[DFT (r2SCAN)] Ni3Al in Pm-3m, L12 structure, in tension along [111], other stresses relaxed: Cauchy stress at 1% tensile strain = 3.60 GPa, Cauchy stress at 2.5% tensile strain = 8.60 GPa, Cauchy stress at 5% tensile strain = 16.0 GPa, Cauchy stress at 7.5% tensile strain = 22.0 GPa, Cauchy stress at 10% tensile strain = 26.9 GPa
[DFT (r2SCAN)] Hf-doped (10-12)[1-210] symmetric tilt GB in hcp Ru, Ru substitutional site, 1.9 Å off the boundary plane, 1 solute/0.69 nm² (remark: this method missed its lab check): E_seg vs. substitutional solute in bulk Ru (E_seg < 0: segregation favored) = -0.11 eV
[r2SCAN+rVV10 on rev-vdW-DF2 geometries] bare RuAl(110) surface, ordered monolayer of the alcohol C8H18O (R-OH → RO* + ½ H2, R = octyl), 2-molecule cell, 3.19 molecules/nm² (remark: this kind of calculation missed its lab check; r2SCAN+rVV10's magnetism here may be an artefact; such changes were mostly too negative): work-function modification Δϕ due to the coating = -1.57 eV
[optB88-vdW on rev-vdW-DF2 geometries] bare W(110), ordered monolayer of the alcohol C10H5F17O (R-OH → RO* + ½ H2, R = 1H,1H,2H,2H-perfluorodecyl), 2.83 molecules per nm², 1 per cell (remark: not checked against measurements): average reaction energy per adsorbate (uncoated surface and gas as reference, negative = favourable) = -2.77 eV
[r2SCAN+rVV10] Ge(110), with one H on each top Ge atom, after adsorbing 1.5 H per nm², 1.36 nm² cell (remark: a rebuilt layer, which a real surface needn't reach): Bader charge state (average net charge) of newly added H attached to 1 Ge = -0.33 e, mean bonded H-Ge interatomic distance, added H attached to 1 Ge = 1.538 Å
[ωB97M-V//ωB97X-D3(BJ)] gas-phase dissociation S(OiPr)2⁺ → S(OiPr) + OiPr⁺ (rearranged) (remark: not checked against measurements): D(0 K) = 0.70 eV
[HSE06-D3(BJ)//r2SCAN+rVV10] clean GaAs(111)A-(2×2) surface, neutral N atom on As's site, 1.66 nm² slab cell (remark: r2SCAN+rVV10 missed its lab check): segregation energy from layer 6 to a fourfold site in layer 2, negative if favored = 0.12 eV, segregation energy from the sixth atomic layer to the second atomic layer (a threefold site), negative if favourable = -0.40 eV, fourth-layer segregation energy, referenced to the sixth layer, negative if favourable = 0.15 eV
[PBE0-D3(BJ)/SMD//B3LYP-D4] the aqueous oxidation of the Si-Sn bond of SiH3-SnH3 (a cluster model of SiGeSn) by peracetic acid, 3 further explicit waters, etchant at 1 mol/L, an alternative to the lowest path found, one-step oxidation (remark: this method missed its lab check): Δ‡G at 25 °C (greatest increase from the reactants or any preceding local minimum) = 93.7 kJ mol⁻¹
[r2SCAN on r2SCAN+rVV10 geometries] 4H-SiC slab with a bare (11-20) face, surface C atom (bonded to 3 Si, and to C of the adsorbate; 0.1 Å above the adsorbate-free surface's top heavy atom) beside intact adsorbed aniline, adsorbed at an areal density of 0.93/nm²: ground-state q_Bader(C) = -2.04 e, Bader atomic charge q(C) in the core-hole final state, hole charge counted = -1.96 e
[DFT (r2SCAN)] amorphous indium-zinc oxide (1:5 In:Zn), O atom (bonded to 1 In and 2 Zn; 3.62 Å from the defect) at an O vacancy holding one H (charge -1; as H on metal; the missing O was bonded to 4 Zn; nearest metals Zn at 1.7 Å, Zn at 1.8 Å, Zn at 1.9 Å, Zn at 2.1 Å and Zn at 3.2 Å) (remark: such values missed their lab check; a learned potential made the glass; it may ionize in a larger cell; metals trap two of the electrons, and in HSE06 such forms are almost never as stable as charge +1): nuclear quadrupole coupling constant C_Q of ¹⁷O = -4.01 MHz, EFG asymmetry parameter η = 0.75
[r2SCAN+rVV10 on rev-vdW-DF2 geometries] (110) face of bare molybdenum, ordered monolayer of the carboxylic acid C12H22O2 (R-COOH → RCOO* + ½ H2, R = undec-10-enyl), 1-molecule cell, 4.77 molecules/nm² (remark: not checked against measurements): surface work function prior to functionalisation = 4.76 eV
[rev-vdW-DF2] clean (100) surface of copper, band of the antisymmetric C-H stretch of CH3 bonded to Si (6 modes per cell) at the reacting site after the step SiMe3(NMe2) → SiMe3* + NMe2*, lateral cell size 1.0 nm² (remark: such values missed their lab check in r2SCAN+rVV10; the product may have lower forms): intensity-weighted average harmonic wavenumber = 2974 cm^-1
[ωB97M-V/SMD//B3LYP-D4] oxidation of the Si–H bond in the silicon cluster model Si(SiH3)(OH)2–H by peracetic acid in water, stepwise oxidative pathway, 1 M etchant, 3 added explicit waters (remark: this method missed its lab check): ΔG_IM relative to the sum of the isolated reactants (adduct intermediate, T = 25 °C) = 55.4 kJ mol⁻¹, free energy of the second transition state (formation of the H-O bond with cleavage of the Si-H and O-O bonds) with respect to the isolated reactants at 25 °C = 99.6 kJ mol⁻¹
[r2SCAN+rVV10] Ge0.875Sn0.125(001)-(2×1) with H background coverage around the reaction site, fully strained to Ge (−1.9%), reaction Si2H6(g) → SiH3* + SiH3* (dissociative adsorption) at the two atoms of one dimer (bare Ge and bare Ge), 2.56 nm² slab cell (remark: this method missed its lab check on barriers; one random arrangement of the alloy): activation barrier from the adsorbed state = 0.38 eV, transition-state energy relative to the separated reactants = -0.05 eV, activation energy of the reverse reaction = 1.96 eV, max(E_j − E_i) over all states i and later states j of the reaction path = 0.38 eV
[rev-vdW-DF2//r2SCAN+rVV10] initially bare cubic TaN(100), after replacing 1.3 N per nm² by 2 O each, removal of one surface atom as Ta(g), 0.77 nm² cell (remark: not checked against measurements; a rebuilt layer, which a real surface needn't reach; an upper bound; r2SCAN+rVV10's magnetism here may be an artefact; the starting surface has a lower form): energy required for removal at the least strongly held site found, any ligands being taken from the surface = 12.97 eV
[HSE06 on r2SCAN geometries] amorphous indium-gallium oxide (1:5 In:Ga), O atom (bonded to 1 In and 3 Ga at 1.86 to 2.40 Å), pristine, quenched model 7 (remark: such values missed their lab check; a learned potential made the glass; the sign means little, as η is near 1): nuclear quadrupole coupling constant C_Q of ¹⁷O = 2.56 MHz
[DFT (r2SCAN)] 2H-MoS2 in P63/mmc, N on S's site next to P on S's site, 2H polytype, at the measured lattice, charge 0, C3v symmetry, local vibrational mode: the highest of 2, 2-fold degenerate (remark: the structure may be metastable in r2SCAN): harmonic frequency = 656 cm^-1, wavenumber ν̃ in the harmonic approximation from the smaller displacement set of the XC functional comparison = 659 cm^-1, harmonic vibrational frequency with the defect's ¹⁴N replaced by ¹⁵N = 636 cm^-1
[BEEF-vdW on rev-vdW-DF2 geometries] (111) face of bare aluminum, ordered monolayer of the amine C10H6F17N (R-NH2 → RNH2*, R = 1H,1H,2H,2H-perfluorodecyl) (remark: not checked against measurements; a thicker slab binds a little more weakly; a small difference, which magnifies errors): ΔE_rxn per additional molecule for a coverage change from 2.42 to 2.90 nm⁻² (exothermic if negative) = -0.2 eV, ΔE_rxn per additional molecule for a coverage change from 2.90 to 3.63 nm⁻² (exothermic if negative) = -2.2 eV
[LAK on r2SCAN geometries] amorphous Ga-Zn oxide (Ga:Zn = 5:1), O atom (bonded to 3 Ga; 3.99 Å from the defect) at an O vacancy (charge 0; the missing O was bonded to 3 Ga; nearest metals Ga at 1.3 Å, Ga at 1.4 Å, Ga at 3.0 Å, Ga at 3.2 Å and Ga at 3.5 Å) (remark: such values missed their lab check; a learned potential made the glass; includes a lasting rearrangement of the glass): nuclear quadrupole coupling constant C_Q of ¹⁷O = 5.65 MHz
[transition-state theory on RPBE//r2SCAN+rVV10] amorphous Si3N4 with 4.3 NH2 and 4.3 NH per nm², etch step (*N)SiF3 + H2O(g) → *NH + SiF3(OH)(g) (H2O breaking the last Si-N back bond; once the site has reacted with 2 HF), at the Si that starts bonded to F at 1.58, F at 1.58, F at 1.58 and N at 1.67 Å, whose 1.67 Å bond breaks, 1.16 nm² cell (remark: r2SCAN+rVV10 missed its lab check on barriers; a lower path may exist; its edge-sharing tetrahedra may be unusually reactive; one patch of a glass that a learned potential made; one site of one small amorphous model; the surface is metastable, as it has a lower form): log10 of the reaction rate per free site in s⁻¹ from the gas phase at 1 Torr and 25 °C = -20.3, log10 of the reaction rate per free site in s⁻¹ from the gas phase at 1 Torr and 250 °C = -10.9, log10 of the reaction rate per free site in s⁻¹ from the gas phase at 1 Torr and 600 °C = -5.7
[harmonic transition-state theory on optB88-vdW//rev-vdW-DF2] surface reaction MoO2Br2(ads) + SiI3(ads) → MoO2Br(ads) + SiBrI3(ads) on Si-terminated Mo5Si3(110) (remark: the same calculation in rev-vdW-DF2 missed its lab check on barriers; close to its periodic image, so may depend on the cell's size; the barrier may be far too high, as the top wasn't joined to the reactant; no saddle, as the path falls straight to the products): 200 °C forward rate constant per site at unit coverages, log10(k/s⁻¹) = 9.3, 300 °C forward rate constant per site at unit coverages, log10(k/s⁻¹) = 10.0, 400 °C forward rate constant per site at unit coverages, log10(k/s⁻¹) = 10.6, log10 of the reverse rate constant in s⁻¹ at 300 °C, per site at unit coverages = 6.4
[ωB97M-V/C-PCM//B3LYP-D4] aqueous Si–Si bond cleavage in SiF3-SiH3 (a cluster model of silicon) by H2O with the assistance of H3PO4, plus 3 explicit H2O, etchant conc. 1 M, proceeding associatively (remark: this method missed its lab check): reactant-complex free energy at 25 °C, referenced to the free reactants = 20.2 kJ mol⁻¹, relative Gibbs free energy of TS1 (Si-O bond forming and 2 H transfers, 25 °C, separated reactants set to zero) = 57.1 kJ mol⁻¹, ΔG_IM relative to the sum of the isolated reactants (adduct intermediate, T = 25 °C) = 27.6 kJ mol⁻¹, Gibbs free energy of TS2 (Si–Si cleavage with 2 H transfers) relative to the separated reactants at 25 °C = 130.7 kJ mol⁻¹, Gibbs free energy of the product complex relative to the separated reactants at 25 °C = -86.3 kJ mol⁻¹
[r2SCAN+rVV10] a 5-atom Zn cluster on monolayer h-BN, lowest heaped or upright form: shortest Zn-Zn distance in the cluster = 2.56 Å, nearest-neighbor distance to a surface N atom = 3.25 Å, Bader net charge on the supported cluster (positive = electron-deficient) = 0.07 e, total Hirshfeld spin moment of the cluster = 0.0 Bohr magnetons, binding energy of the cluster to the surface, relative to the free cluster in the same frozen geometry (positive if bound) = 0.57 eV
[LAK on r2SCAN geometries] low-density amorphous InGaZnO4 (5.53 g/cm³), O atom (bonded to 3 In; 2.94 Å from the defect) at an O vacancy with one H 3.2 Å away (charge -1; as H on metal; the missing O was bonded to 3 In and 1 Ga; the metals nearest to the vacant site are Zn at 1.4 Å, In at 1.8 Å, In at 2.3 Å, Ga at 3.0 Å and Ga at 3.5 Å) (remark: such values missed their lab check; a learned potential made the glass; metals trap two of the electrons, and in HSE06 such forms are almost never as stable as charge +1; includes a lasting rearrangement of the glass): nuclear quadrupole coupling constant C_Q of ¹⁷O = 4.75 MHz